Calculated properties

transition-state theory on r²SCAN+rVV10 predicts that the ligand transfer F* + Hacac → acac* + HF, which hands acac to a top Si atom (originally bonded to 3 O and 1 F) on α-cristobalite SiO2(101) with 4.9 × 10¹⁴ F atoms per cm² (A = 1.63 nm² per surface cell) (remark: this method missed its lab check on barriers; the products lie above the transition state) has a log10 of the rate of crossing the barrier in s⁻¹ (from the gas at 1 Torr, per free site, 150 °C) of -8.5, a log10 of the rate of crossing the barrier in s⁻¹ (from the gas at 1 Torr, per free site, 250 °C) of -7.0, a log10 of the rate of crossing the barrier in s⁻¹ (from the gas at 1 Torr, per free site, 350 °C) of -5.9, a log10 of the rate constant of crossing the barrier in s⁻¹ (from the adsorbed state, 150 °C) of -2.1, a log10 of the rate constant of crossing the barrier in s⁻¹ (from the adsorbed state, 250 °C) of 0.5 and a log10 of the rate constant of crossing the barrier in s⁻¹ (from the adsorbed state, 350 °C) of 2.3.